Computed values

Task: estimate the PBEsol ΔSCF on r2SCAN geometries result for copper in an interstitial position paired with a scandium substitutional on hafnium in monoclinic HfO2 (space group P21/c) (charge 0, atom: Cu with 5 O at 2.00 to 2.25 Å, 1 Sc at 2.44 Å and 2 Hf at 2.65 to 2.82 Å, part of the defect) (remark: such values missed their lab check, which had only other elements).
Answer: core-level Cu 2p binding-energy shift (relative to Cu on Hf's site at charge -3) 2.40 eV

Q: What does r2SCAN ΔSCF give for Cu on Ga's site next to Sn on Ga's site in zinc-blende GaAs (space group F-43m) (charge -1, atom: Cu with 4 As at 2.35 Å, part of the defect) (remark: such values missed their lab check, which had only other elements; one k-point can split like atoms by about 0.3 eV)?
A: The core-level Cu 2p binding-energy shift (relative to Cu on Ga's site at charge -2) is 0.32 eV, the initial-state part of the Cu 2p shift (relative to Cu on Ga's site at charge -2) is 0.33 eV and the final-state (screening) part of the Cu 2p shift (relative to Cu on Ga's site at charge -2) is -0.01 eV.